Computed values

According to PBEsol, a neutral Nb antisite on the Te site (NbTe) in orthorhombic Ag3NbSe2Te2 [Cmm2] (32-atom simulation cell) has a total spin moment m_s of the cell of 3 μB and a maximum local spin moment of 1.480 μB.
At the PET-MAD-S 1.6 (machine-learned potential) level, monoclinic scandium platinum selenide (Sc6PtSe5) [C2/m] shows a lowest optical phonon frequency at Γ (imaginary shown as negative) of 84.74 1/cm.
According to HSE06, neutral interstitial Li (Li_i) in rhombohedral yttrium aluminum oxide (Y3AlO6) [R-3] (40-atom simulation cell) (remark: doubtful) has a total spin moment m_s of the cell of 0.000 μB and a maximum local spin moment of 0.000 μB.
According to LDA, Cd4STe3 [P-43m] (remark: doubtful: it includes the strain energy of another functional's geometry) has a formation energy of -0.39 eV per atom.
According to PBEsol, the (100) surface plane of tetragonal F2OPb2 [P42/nmc] (slab thickness = 12.3 Å) has an ionisation energy of 6.39 eV.
At the PET-MAD-S 1.6 (machine-learned potential) level, rhombohedral hafnium zirconium sulfide (Hf5ZrS3) [R3] shows a transverse sound velocity v_t of the polycrystalline aggregate of 2.693 km s⁻¹ and a θ_D from the mean sound velocity of 330.9 K.
According to r2SCAN+D3(BJ), a 2D sheet of monoclinic hafnium vanadium tin sulfide (HfVSnS6) [Cm] (1L) has a maximum local spin moment of 1.106 μB.
According to PBEsol, CaCo2P2 [P4/nmm] has an atomic volume of 13.5 Å3/atom.
According to r2SCAN+D3(BJ), Bi substituting for Te (BiTe) in monoclinic F6GeTe2Zn3 [C2] (Bi doping level: 12.5%) has a total spin moment m_s of the cell of 1 μB and a maximum local spin moment of 0.274 μB.
At the r²SCAN level, Al substituting for Ge (AlGe) (6-fold site) in monoclinic hafnium germanide (HfGe2) [C2/c] (substitution level 1/20) shows an electronic density of states near the Fermi level (within about 0.4 eV) of 0.240 states/eV per atom.
According to v2-sregTM, SrAuP [P-6m2] has an electronic density of states near the Fermi level (within about 0.2 eV) of 0.189 states/eV per atom.
At the PBEsol level, orthorhombic Cu-Co-Pd compound CuCo6Pd [Amm2] shows a magnetic moment per atom of 1.32 μB/atom.
At the rMS-RPBEl level, a 2D sheet of rhombohedral tin arsenide (SnAs) [R3m] (1L) shows an EA of 3.89 eV.
At the PBEsol level, the (110) surface plane of tetragonal Nb-V-W compound NbV4W5 [P4/mmm] (slab thickness = 8.7 Å) shows an electronic density of states near the Fermi level (within about 0.2 eV) of 0.880 states/eV per atom.
At the PBEsol+D3(BJ) level, rhombohedral Sr-Mg-In compound Sr4MgIn3 [R-3m] (remark: doubtful: it includes the strain energy of another functional's geometry) shows a formation energy of -0.37 eV per atom.
According to r2SCAN+D3(BJ), InGaS2 [Cm] (remark: doubtful: it relaxed to a cell whose proportions differ from the given one's by over 8%) has a direction-averaged hole mass m_h (harmonic mean) of 0.453 m₀.